Simulation summary

* BiSbTe3 (R-3m), 2D slab, 2 layers thick: PBE+D3(BJ) cleavage energy 0.5 J/m^2
* Sn2S3Se (Pm), sheet, 3 layers: LDA (remark: doubtful: it includes the strain energy of another functional's geometry) cleavage energy 0.2 J/m^2
* 1T-TiSe2 (P-3m1), sheet, 2 layers: PBE+D2 cleavage energy 0.3 J/m^2
* Janus PtSSe (P3m1), 2D slab, 1-layer: PBE+D3(BJ) cleavage energy 0.6 J/m^2
* Hf3SnSe2S6 (C2/m), 2D slab, 1-layer: MACE-MPA-0+D3(BJ) (machine-learned potential) cleavage energy 0.4 J/m^2
* ordered W0.5Mo0.5SSe (Pm), 2D slab, 3 layers thick: PBE+D3(BJ) cleavage energy 0.7 J/m^2
* rhombohedral Bi2Se3, 2D slab, 3 layers thick: MACE-MPA-0+D3(BJ) (machine-learned potential) cleavage energy 0.4 J/m^2
* 4H-SnS2, 2D slab, 3 layers thick: PBE+D3(BJ) cleavage energy 0.3 J/m^2
* NbO2 (P63/mmc), sheet, 1 layer: LDA cleavage energy 0.1 J/m^2
* Sb2Se2Te (R3m), 2D slab, 2 layers thick: SevenNet-l3i5+D3(BJ) (machine-learned potential) cleavage energy 0.5 J/m^2
* Sb2Te3 (R-3m), 2D slab, 3 layers thick: PBE+D3(BJ) cleavage energy 0.5 J/m^2
* Zn2PI (R3m), 2D slab, 1-layer: PBE+D3(BJ) cleavage energy 0.3 J/m^2
* ordered GeSe0.5S0.5 (Pmc21), 2D slab, 3 layers thick: rev-vdW-DF2 cleavage energy 0.5 J/m^2
* ordered Sn0.5Ge0.5Se (P21/m), 2D slab, 2 layers thick: LDA cleavage energy 0.4 J/m^2
* TaSnSe4 (P2/m), sheet, 2 layers: PBE+D3(BJ) cleavage energy 0.4 J/m^2
* Sb2Se3 (Pnma), 2D slab, 3 layers thick: PET-OMat-S+D3(BJ) (machine-learned potential) cleavage energy 0.5 J/m^2